Calculated properties

non-crystalline Si3N4 with 4.3 surface NH2 and 4.3 surface NH per square nanometer, reaction Ru(tmm)(CO)3 → Ru(tmm)(CO)2* + CO (Ru(tmm)(CO)3 = tricarbonyl(trimethylenemethane)ruthenium) at a full inhibitor layer of hexafluoroacetylacetone (enol) (bound by Hhfac + NH2* → C5HO2F6* + NH3; 1.7 per nm²), less one molecule per cell,, supercell area 1.16 nm², p_gas = 10 Pa by transition-state theory on HSE06-D3(BJ)//r2SCAN+rVV10 (remark: not checked against measurements; an unconfirmed saddle; its edge-sharing tetrahedra may be unusually reactive; one patch of a glass that a learned potential made; the slab has a lower form; with estimated vibrations) -> base-10 logarithm of the per-site net rate in s⁻¹ at 150 °C, assuming no competing reactions -14.0, base-10 logarithm of the per-site net rate in s⁻¹ at 250 °C, assuming no competing reactions -11.4, base-10 logarithm of the per-site net rate in s⁻¹ at 350 °C, assuming no competing reactions -9.5
Ru(0001) (clean surface), reaction MoO2Cl2 → MoO2Cl* + Cl* at a full inhibitor layer of pyridine (bound by pyridine → pyridine*; 2.5 per nm²), supercell area 1.57 nm², p_gas = 10 Pa by transition-state theory on rev-vdW-DF2//r2SCAN+rVV10 (remark: not checked against measurements; a lower path may exist; from a constrained structure, not a true saddle; the inhibitors move aside, over an unknown barrier; the top may be a constrained point on the way into the layer; with estimated vibrations) -> base-10 logarithm of the per-site net rate in s⁻¹ at 250 °C, assuming no competing reactions -0.7, base-10 logarithm of the per-site net rate in s⁻¹ at 400 °C, assuming no competing reactions 2.0, base-10 logarithm of the per-site net rate in s⁻¹ at 550 °C, assuming no competing reactions 1.5